Simulation summary

| Compound | Symmetry | Case | Theory | Remark | Result |
|---|---|---|---|---|---|
| zinc-blende InP | F-43m | C migration by the interstitial mechanism, path: the lowest for long-range travel, charge 0 | r2SCAN | a change of spin could lower the barrier; this method missed its lab check | activation energy for migration under hydrostatic strain, volume change -1.5% 1.255 eV; activation energy for migration under hydrostatic strain, volume change +1.5% 1.274 eV; diffusion barrier with -2% equibiaxial strain applied in the (001) plane (most favourable orientation) 1.262 eV; diffusion barrier with +2% equibiaxial strain applied in the (001) plane (most favourable orientation) 1.267 eV; E_m under [110] uniaxial stress at -1% strain (most favourable orientation) 1.285 eV; E_m under [110] uniaxial stress at +1% strain (most favourable orientation) 1.239 eV |
| 4H-carborundum | - | gallium–carbon complex (Ga_Si–C_i), lowest-energy configuration for each charge state | HSE06 | not checked against measurements | algebraically smallest eigenvalue of P_ij, the elastic dipole tensor, in the 0 charge state (positive if the crystal expands) 13.2 eV; intermediate eigenvalue of the elastic dipole tensor in charge state 0 (positive for lattice expansion) 16.9 eV; maximum eigenvalue of the elastic dipole tensor P_ij for q = 0 (positive = expansive) 34.6 eV |
| GaN (gallium(III) nitride) | - | oxygen interstitial, charge -2, C3v symmetry, local vibrational mode: the 3rd highest of 3 found about its light atoms, degenerate, in a phonon gap | RPBE at r²SCAN's lattice | its lab check passed, but had no case like this | ν_harm 410 cm^-1 |
| O vacancy near the interface of SiO2 on the polar faces of GaN | - | 3.0 Å into the amorphous SiO2 from interface 1, the Ga face, (0001), of GaN against SiO2, total charge 0, reaction: among the atoms of Si-Si + HF, a step that breaks Ga-F, Si-Si and O-H and forms Ga-H, Si-F and Si-F | r²SCAN+rVV10 | one path at one site in one model; a more direct path may be much lower; more than one step, with one saddle converged; not checked against measurements | E_TS − E_IS 1.32 eV; E_TS − E_FS 2.50 eV |